Calculated properties

We ran DFT-HSE06 on a neutral vacancy on the Au sublattice in ScPtAu (No. 107) (27-atom cell, chemical potentials of the pure elements) (remark: doubtful: it includes the strain energy of another functional's geometry) and found that its energy of formation is 1.4 eV.
We ran MGGAC on the (0001) surface of CrRu3 (P63/mmc) (6.3 Å film) (remark: doubtful) and found that its calculated band gap is 0.0 eV.
We ran HISS on the (010) surface of Ir2NiCu2Al5 (Amm2) (6.3 Å film) and found that its density of electronic states g(E) within roughly 0.2 eV on either side of the Fermi level is 0.240 states/eV per atom.
When K4RhO5 (I4) is calculated with DFT-r2SCAN, the lattice constant a is 8.052 Å and the unit-cell edge length c is 5.362 Å.